| crystal | system | method | remark | result |
|---|---|---|---|---|
| monoclinic hafnium oxide | complex of niobium on the hafnium site and the hafnium vacancy | HSE06 | the host may rearrange around Nb_Hf–v_Hf(+1); Nb_Hf–v_Hf can rearrange into a lower defect; v_Hf(+1) can rearrange into a lower defect; the host may rearrange around v_Hf(+1); a lower state of v_Hf(+1) may be missing | E_b (Fermi level at the host's own trapped hole's level, > 0 is attractive) -0.29 eV |
| monoclinic zirconia | complex of carbon on the oxygen site and scandium on the zirconium site | r2SCAN | C_O–Sc_Zr(+3) has rearranged away from the named sites; the host may rearrange around C_O(+4) | E_b ((C_O–Sc_Zr)••• formed from C_O•••• + Sc_Zr′, > 0 is attractive) 1.52 eV |